DFT results

compound & symmetry & functional & remark & excess enthalpy over a mechanical mixture of P$\bar{3}$m1 BaLa$_2$Co and P$\bar{3}$m1 BaLa$_2$Cu [meV atom⁻¹] \\
\hline
trigonal Ba$_3$La$_6$Co$_2$Cu & #162 & AM05 & doubtful: it includes the strain energy of another functional's geometry & -26.07 \\